Calculated properties

| compound | case | method | remark | result |
|---|---|---|---|---|
| amorphous oxide with a metal composition of In:Ga:Zn = 3:1:1 | O atom (bonded to 3 In and 1 Zn; 2.76 Å from the defect) at an O vacancy (charge +2; the missing O was bonded to 3 In; nearest metals In at 2.2 Å, In at 2.5 Å, In at 3.1 Å, Ga at 3.5 Å and In at 3.5 Å) | HSE06 on r²SCAN geometries | such values missed their lab check; a learned potential made the glass | C_Q(¹⁷O) 4.00 MHz |
| zinc-blende BAs | substitutional C on the As site (C_As), charge -1, Td symmetry, local vibrational mode: the highest of 4, 3-fold degenerate | r2SCAN | may lie within the host's longitudinal optical band | wave number within the harmonic approximation 751 cm⁻¹; harmonic frequency calculated in the 64-atom host supercell with one k-point 729 cm⁻¹ |
| product-side complex in the gas-phase protolytic ligand exchange Al(CH3)2Cl + HBr → Al(CH3)2Br + HCl | multiplicity = 1 | ωB97M-V//ωB97X-D3(BJ) | not checked against measurements | enthalpy change from the free reactants at 298 K -27.2 kJ/mol |
| individual copper atom adsorbed on the (111) surface of silver under an equibiaxial compressive strain of 3% | - | r²SCAN+rVV10 | not checked against measurements | hopping barrier along the easiest diffusion direction 0.062 eV |
| bixbyite In2O3 | substitutional Au on the In site (Au_In), charge +1, spin 1/2, on the In site with 6 O at a mean 2.18 Å, about Ci symmetry, nucleus: In with 6 O at 2.11 to 2.23 Å, 3.84 Å from the atom with the most spin, mean of 2 alike | HSE06 | this charge is never the stable one | NQCC of ¹¹⁵In -139 MHz; EFG asymmetry parameter η 0.21; atomic spin population (Voronoi partitioning) 0.000 electrons |
| N-on-O substitutional defect near the amorphous HfO2/amorphous In3GaZn2O8 heterointerface | site in the amorphous In3GaZn2O8 film, 0.5 Å off interface 1, bonds to 1 gallium, 1 hafnium and 1 zinc | HISS | one site in one model; a metastable level in HSE06; the glass itself may hold the carrier; includes a wider rearrangement of the stack; not converged with the cell's size; its depth differs with its charge; the same calculation in HSE06 missed its lab check | Fermi level above the amorphous In3GaZn2O8 VBM at which charge states +5 and +4 have equal formation energy 2.43 eV |
| amorphous In-Zn mixed oxide with a molar In-to-Zn ratio of 2:1 | O atom (of a hydroxyl; neighbours Zn at 1.91 Å (which has 4 O), In at 2.30 Å (6 O); H at 0.976 Å; 0.98 Å from the defect) at interstitial H (charge +1; as a hydroxyl; nearest metals Zn at 2.4 Å, In at 2.6 Å, In at 2.8 Å, In at 2.9 Å and In at 3.0 Å), broadened by 1 eV, energy scale aligned to the experimental peak of ZnO | r²SCAN with half a core hole | not checked against measurements; a learned potential made the glass; the structure isn't a minimum in HSE06 | O K-edge XAS peak cross-section (1st of 3 peaks) 0.94 Mb; peak absorption cross section at the oxygen K edge (2nd peak out of 3) 1.07 Mb; O K-edge XANES peak cross-section (peak 3 of 3) 1.09 Mb |
| HfSSe (Se-Hf-S upward) on SnS2, AbC AcB stacked heterobilayer | stacking listed bottom to top, anions in uppercase, layers strained to a common in-plane lattice constant | rev-vdW-DF2 | not checked against measurements; sensitive to the choice of valence shells | vertical separation between the closest atomic planes of neighboring layers 3.059 Å |